amorphous In-Ga-O with In:Ga = 1:2, O atom (bonded to 3 Ga; to 1 In and 3 Ga without the defect; 2.48 Å from the defect) at an O vacancy holding two H (charge 0; as two H on metals; the missing O was bonded to 3 Ga; nearest metals Ga at 1.9 Å, Ga at 2.3 Å, Ga at 2.7 Å, Ga at 3.0 Å and Ga at 3.3 Å) | DFT-r2SCAN (remark: such values missed their lab check; a learned potential made the glass; includes a lasting rearrangement of the glass) | C_Q (e²qQ/h) of ¹⁷O 4.36 MHz | quadrupolar asymmetry parameter η$_Q$ 0.87
amorphous In-Ga-O with In:Ga = 1:1, O atom (bonded to 1 In and 2 Ga; 2.58 Å from the defect) at interstitial H (charge -1; as H on metal; nearest metals Ga at 1.7 Å, Ga at 2.0 Å, In at 3.1 Å, In at 3.1 Å and In at 3.3 Å) | HSE06 on r²SCAN geometries (remark: such values missed their lab check; a learned potential made the glass; usually not the lowest form at this charge) | C_Q (e²qQ/h) of ¹⁷O 5.46 MHz
amorphous phase of In-Ga-Zn-O with 3:1:2 cation stoichiometry, O atom (neighbours Ga at 1.98 Å (which has 4 O), Zn at 2.11 Å (4 O), In at 2.12 Å (5 O), Ga at 2.22 Å (5 O); 2.39 Å from the defect) at an O vacancy (charge 0; the missing O was bonded to 3 In and 1 Ga; nearest metals In at 1.5 Å, Ga at 1.8 Å, In at 2.3 Å, In at 2.4 Å and Zn at 3.0 Å) | LAK on r²SCAN geometries (remark: such values missed their lab check; a learned potential made the glass; it may ionize in a larger cell) | C_Q (e²qQ/h) of ¹⁷O 3.28 MHz | quadrupolar asymmetry parameter η$_Q$ 0.49
amorphous In-Ga-Zn oxide (In:Ga:Zn = 3:2:1), O atom (bonded to 1 In, 2 Ga and 1 Zn; 3.59 Å from the defect) at interstitial H (charge +1; as a hydroxyl; nearest metals Ga at 2.4 Å, In at 2.6 Å, Ga at 2.7 Å, Ga at 3.1 Å and Ga at 3.2 Å) | DFT-r2SCAN (remark: such values missed their lab check; a learned potential made the glass; includes a lasting rearrangement of the glass; the sign means little, as η is near 1) | C_Q (e²qQ/h) of ¹⁷O 3.29 MHz | quadrupolar asymmetry parameter η$_Q$ 0.92
amorphous In-Zn-O with In:Zn = 1:2, O atom (bonded to 2 In and 2 Zn; 2.72 Å from the defect) at an O vacancy with one H 3.9 Å away (charge -1; as H on metal; the missing O was bonded to 1 In and 3 Zn; the metals nearest to the vacant site are In at 1.7 Å, Zn at 1.8 Å, In at 2.4 Å, In at 2.5 Å and Zn at 3.2 Å) | DFT-r2SCAN (remark: such values missed their lab check; a learned potential made the glass; it may ionize in a larger cell; metals trap two of the electrons, and in HSE06 such forms are almost never as stable as charge +1; includes a lasting rearrangement of the glass) | C_Q (e²qQ/h) of ¹⁷O 2.46 MHz | quadrupolar asymmetry parameter η$_Q$ 0.26
amorphous In-Ga-O with In:Ga = 1:5, O atom (bonded to 1 In and 2 Ga; 2.81 Å from the defect) at an O vacancy holding one H (charge -1; as H on metal; the missing O was bonded to 3 Ga; nearest metals Ga at 1.8 Å, Ga at 1.8 Å, Ga at 2.0 Å, Ga at 3.3 Å and Ga at 3.6 Å) | LAK on r²SCAN geometries (remark: such values missed their lab check; a learned potential made the glass; metals trap two of the electrons, and in HSE06 such forms are almost never as stable as charge +1) | C_Q (e²qQ/h) of ¹⁷O 4.71 MHz
amorphous Ga-Zn-O with Ga:Zn = 1:2, O atom (bonded to 1 Ga and 3 Zn; 3.34 Å from the defect) at interstitial H (charge -1; as a hydroxyl; nearest metals Zn at 2.2 Å, Zn at 2.4 Å, Zn at 2.4 Å, Zn at 2.5 Å and Zn at 2.6 Å) | DFT-r2SCAN (remark: such values missed their lab check; a learned potential made the glass; metals trap two of the electrons, and in HSE06 such forms are almost never as stable as charge +1; includes a lasting rearrangement of the glass) | C_Q (e²qQ/h) of ¹⁷O -2.50 MHz | quadrupolar asymmetry parameter η$_Q$ 0.43
amorphous In-Ga oxide (In:Ga = 2:1), O atom (bonded to 2 In and 1 Ga at 1.89 to 2.18 Å), defect-free, quenched sample 7 | HSE06 on r²SCAN geometries (remark: such values missed their lab check; a learned potential made the glass) | C_Q (e²qQ/h) of ¹⁷O 3.58 MHz
amorphous phase of In-Ga-Zn-O with 2:1:1 cation stoichiometry, O atom (bonded to 1 In, 1 Ga and 2 Zn at 1.95 to 2.17 Å), defect-free, quenched sample 8 | HSE06 on r²SCAN geometries (remark: such values missed their lab check; a learned potential made the glass) | C_Q (e²qQ/h) of ¹⁷O 3.30 MHz
amorphous In-Zn-O with In:Zn = 5:1, O atom (bonded to 4 In; 2.98 Å from the defect) at an O vacancy holding two H (charge +2; as one H on metal and a hydroxyl; the missing O was bonded to 3 In; nearest metals In at 2.0 Å, In at 2.3 Å, In at 2.7 Å, Zn at 2.8 Å and In at 3.5 Å) | DFT-r2SCAN (remark: such values missed their lab check; a learned potential made the glass) | C_Q (e²qQ/h) of ¹⁷O 1.98 MHz | quadrupolar asymmetry parameter η$_Q$ 0.52
amorphous phase of In-Ga-Zn-O with 1:1:2 cation stoichiometry, O atom (bonded to 4 In; 3.23 Å from the defect) at an O vacancy holding two H (charge +2; as one H on metal and a hydroxyl; the missing O was bonded to 1 Ga and 2 Zn; nearest metals Ga at 1.9 Å, Zn at 2.0 Å, Zn at 2.5 Å, Ga at 3.3 Å and Zn at 3.4 Å) | HSE06 on r²SCAN geometries (remark: such values missed their lab check; a learned potential made the glass) | C_Q (e²qQ/h) of ¹⁷O -3.86 MHz
amorphous phase of In-Ga-Zn-O with 1:3:6 cation stoichiometry, O atom (bonded to 1 In, 1 Ga and 1 Zn; 2.70 Å from the defect) at interstitial H (charge -1; as H on metal; nearest metals Zn at 1.7 Å, Ga at 1.9 Å, Ga at 2.8 Å, In at 2.8 Å and Zn at 2.9 Å) | LAK on r²SCAN geometries (remark: such values missed their lab check; a learned potential made the glass; usually not the lowest form at this charge) | C_Q (e²qQ/h) of ¹⁷O 3.54 MHz
amorphous Ga-Zn oxide (Ga:Zn = 5:1), O atom (bonded to 3 Ga; 3.33 Å from the defect) at interstitial H (charge +1; as a hydroxyl; nearest metals Ga at 2.3 Å, Zn at 2.4 Å, Zn at 2.8 Å, Ga at 3.0 Å and Ga at 3.3 Å) | LAK on r²SCAN geometries (remark: such values missed their lab check; a learned potential made the glass) | C_Q (e²qQ/h) of ¹⁷O 5.04 MHz
amorphous phase of In-Ga-Zn-O with 5:1:6 cation stoichiometry, O atom (bonded to 3 In and 1 Zn; 2.71 Å from the defect) at an O vacancy (charge 0; the missing O was bonded to 2 In and 2 Zn; nearest metals In at 1.6 Å, In at 1.9 Å, Zn at 2.3 Å, Zn at 2.7 Å and Zn at 2.9 Å) | DFT-r2SCAN (remark: such values missed their lab check; a learned potential made the glass; the sign means little, as η is near 1) | C_Q (e²qQ/h) of ¹⁷O 1.25 MHz | quadrupolar asymmetry parameter η$_Q$ 0.91
amorphous Ga-Zn-O with Ga:Zn = 1:1, O atom (bonded to 2 Ga and 1 Zn; 3.68 Å from the defect) at an O vacancy (charge 0; the missing O was bonded to 2 Ga and 1 Zn; nearest metals Ga at 1.7 Å, Zn at 1.9 Å, Ga at 2.9 Å, Ga at 3.0 Å and Ga at 3.6 Å) | LAK on r²SCAN geometries (remark: such values missed their lab check; a learned potential made the glass; includes a lasting rearrangement of the glass) | C_Q (e²qQ/h) of ¹⁷O 5.49 MHz
amorphous phase of In-Ga-Zn-O with 1:4:1 cation stoichiometry, O atom (bonded to 3 Ga; 2.62 Å from the defect) at an O vacancy holding one H (charge -1; as H on metal; the missing O was bonded to 2 Ga and 1 Zn; nearest metals Ga at 1.3 Å, Ga at 1.7 Å, Zn at 2.1 Å, Ga at 3.0 Å and Ga at 3.5 Å) | DFT-r2SCAN (remark: such values missed their lab check; a learned potential made the glass; metals trap two of the electrons, and in HSE06 such forms are almost never as stable as charge +1) | C_Q (e²qQ/h) of ¹⁷O 5.39 MHz | quadrupolar asymmetry parameter η$_Q$ 0.17
amorphous phase of In-Ga-Zn-O with 10:1:1 cation stoichiometry, O atom (bonded to 2 In and 1 Zn; to 3 In and 1 Zn without the defect; 1.77 Å from the defect) at interstitial H (charge +1; as a hydroxyl; nearest metals Ga at 2.4 Å, In at 2.6 Å, In at 2.8 Å, In at 2.9 Å and Zn at 3.2 Å) | DFT-r2SCAN (remark: such values missed their lab check; a learned potential made the glass; includes a lasting rearrangement of the glass) | C_Q (e²qQ/h) of ¹⁷O 3.44 MHz | quadrupolar asymmetry parameter η$_Q$ 0.54
amorphous In-Zn-O with In:Zn = 1:3, O atom (bonded to 1 In and 3 Zn; 3.88 Å from the defect) at interstitial H (charge -1; as H on metal; nearest metals Zn at 1.6 Å, Zn at 1.7 Å, Zn at 2.8 Å, Zn at 3.1 Å and Zn at 3.2 Å) | LAK on r²SCAN geometries (remark: such values missed their lab check; a learned potential made the glass; usually not the lowest form at this charge; includes a lasting rearrangement of the glass) | C_Q (e²qQ/h) of ¹⁷O 2.17 MHz
amorphous In-Ga-Zn oxide (In:Ga:Zn = 4:1:1), O atom (bonded to 1 In and 3 Ga at 1.85 to 2.54 Å), defect-free, quenched sample 7 | DFT-r2SCAN (remark: such values missed their lab check; a learned potential made the glass; the sign means little, as η is near 1) | C_Q (e²qQ/h) of ¹⁷O -3.24 MHz | quadrupolar asymmetry parameter η$_Q$ 0.99
amorphous phase of In-Ga-Zn-O with 4:2:3 cation stoichiometry, O atom (bonded to 2 In and 1 Ga; 2.53 Å from the defect) at an O vacancy with one H 2.7 Å away (charge -1; as H on metal; the missing O was bonded to 1 In, 1 Ga and 1 Zn; the metals nearest to the vacant site are Zn at 1.8 Å, In at 1.8 Å, In at 2.8 Å, In at 2.9 Å and Ga at 3.1 Å) | DFT-r2SCAN (remark: such values missed their lab check; a learned potential made the glass; metals trap two of the electrons, and in HSE06 such forms are almost never as stable as charge +1) | C_Q (e²qQ/h) of ¹⁷O 4.77 MHz | quadrupolar asymmetry parameter η$_Q$ 0.50
amorphous phase of In-Ga-Zn-O with 5:1:3 cation stoichiometry, O atom (bonded to 1 In, 1 Ga and 2 Zn; 3.27 Å from the defect) at interstitial H (charge -1; as a hydroxyl; nearest metals Zn at 2.3 Å, In at 2.6 Å, Ga at 2.8 Å, In at 2.9 Å and Zn at 3.0 Å) | LAK on r²SCAN geometries (remark: such values missed their lab check; a learned potential made the glass; it may ionize in a larger cell; metals trap two of the electrons, and in HSE06 such forms are almost never as stable as charge +1) | C_Q (e²qQ/h) of ¹⁷O 3.29 MHz
amorphous phase of In-Ga-Zn-O with 2:1:3 cation stoichiometry, O atom (bonded to 2 In and 2 Zn; 3.95 Å from the defect) at interstitial H (charge -1; as H on metal; nearest metals Zn at 1.6 Å, In at 1.9 Å, Zn at 2.4 Å, Zn at 2.5 Å and Ga at 2.9 Å) | HSE06 on r²SCAN geometries (remark: such values missed their lab check; a learned potential made the glass; usually not the lowest form at this charge) | C_Q (e²qQ/h) of ¹⁷O -0.64 MHz
amorphous In-Ga oxide (In:Ga = 3:1), O atom (bonded to 3 In and 1 Ga at 1.86 to 2.39 Å), defect-free, quenched sample 7 | DFT-r2SCAN (remark: such values missed their lab check; a learned potential made the glass) | C_Q (e²qQ/h) of ¹⁷O -4.02 MHz | quadrupolar asymmetry parameter η$_Q$ 0.39
amorphous phase of In-Ga-Zn-O with 2:3:1 cation stoichiometry, O atom (bonded to 1 In and 2 Ga; 2.78 Å from the defect) at an O vacancy holding one H (charge +1; as H on metal; the missing O was bonded to 1 In and 2 Ga; nearest metals Ga at 1.8 Å, In at 2.2 Å, Ga at 2.5 Å, Ga at 3.4 Å and Ga at 3.8 Å) | HSE06 on r²SCAN geometries (remark: such values missed their lab check; a learned potential made the glass; the sign means little, as η is near 1) | C_Q (e²qQ/h) of ¹⁷O 4.45 MHz
amorphous phase of In-Ga-Zn-O with 2:1:2 cation stoichiometry, O atom (bonded to 3 Zn; 3.73 Å from the defect) at interstitial H (charge -1; as a hydroxyl; nearest metals Zn at 2.6 Å, In at 2.6 Å, In at 2.9 Å, In at 2.9 Å and In at 3.0 Å) | HSE06 on r²SCAN geometries (remark: such values missed their lab check; a learned potential made the glass; it may ionize in a larger cell; metals trap two of the electrons, and in HSE06 such forms are almost never as stable as charge +1) | C_Q (e²qQ/h) of ¹⁷O 3.44 MHz
amorphous In-Zn-O with In:Zn = 1:1, O atom (bonded to 3 In and 1 Zn at 2.10 to 2.34 Å), defect-free, quenched sample 7 | HSE06 on r²SCAN geometries (remark: such values missed their lab check; a learned potential made the glass) | C_Q (e²qQ/h) of ¹⁷O -3.50 MHz
amorphous In-Zn oxide (In:Zn = 2:1), O atom (bonded to 3 In at 2.03 to 2.13 Å), defect-free, quenched sample 6 | DFT-r2SCAN (remark: such values missed their lab check; a learned potential made the glass) | C_Q (e²qQ/h) of ¹⁷O 4.86 MHz | quadrupolar asymmetry parameter η$_Q$ 0.58
amorphous Ga$_2$O$_3$, O atom (bonded to 3 Ga at 1.83 to 1.89 Å), defect-free, quenched sample 7 | HSE06 on r²SCAN geometries (remark: such values missed their lab check; a learned potential made the glass) | C_Q (e²qQ/h) of ¹⁷O 5.02 MHz
amorphous In-Ga-Zn oxide (In:Ga:Zn = 3:1:1), O atom (bonded to 2 Ga and 1 Zn; 2.77 Å from the defect) at an O vacancy holding two H (charge 0; as two H on metals; the missing O was bonded to 4 In; nearest metals In at 2.1 Å, In at 2.2 Å, In at 2.4 Å, In at 2.6 Å and In at 3.8 Å) | LAK on r²SCAN geometries (remark: such values missed their lab check; a learned potential made the glass; the structure isn't a minimum in HSE06) | C_Q (e²qQ/h) of ¹⁷O 3.66 MHz
amorphous phase of In-Ga-Zn-O with 1:3:2 cation stoichiometry, O atom (bonded to 1 Ga and 3 Zn; 3.68 Å from the defect) at interstitial H (charge -1; as a hydroxyl; nearest metals Zn at 2.3 Å, Zn at 2.4 Å, Ga at 2.6 Å, In at 2.6 Å and In at 3.0 Å) | LAK on r²SCAN geometries (remark: such values missed their lab check; a learned potential made the glass; metals trap two of the electrons, and in HSE06 such forms are almost never as stable as charge +1) | C_Q (e²qQ/h) of ¹⁷O -2.84 MHz
amorphous InGaZnO4 (cooled at 3 K/ps), O atom (bonded to 2 In and 2 Zn; 3.99 Å from the defect) at an O vacancy holding one H (charge -1; as H on metal; the missing O was bonded to 2 Ga and 2 Zn; nearest metals Ga at 1.6 Å, Zn at 1.7 Å, Zn at 2.0 Å, Ga at 2.5 Å and Zn at 3.4 Å) | DFT-r2SCAN (remark: such values missed their lab check; a learned potential made the glass; it may ionize in a larger cell; metals trap two of the electrons, and in HSE06 such forms are almost never as stable as charge +1) | C_Q (e²qQ/h) of ¹⁷O -1.69 MHz | quadrupolar asymmetry parameter η$_Q$ 0.64
amorphous Ga-Zn-O with Ga:Zn = 1:5, O atom (bonded to 1 Ga and 3 Zn; 2.84 Å from the defect) at interstitial H (charge -1; as a hydroxyl; nearest metals Zn at 2.3 Å, Zn at 2.4 Å, Zn at 2.5 Å, Ga at 2.5 Å and Zn at 2.7 Å) | LAK on r²SCAN geometries (remark: such values missed their lab check; a learned potential made the glass; metals trap two of the electrons, and in HSE06 such forms are almost never as stable as charge +1; includes a lasting rearrangement of the glass) | C_Q (e²qQ/h) of ¹⁷O -2.57 MHz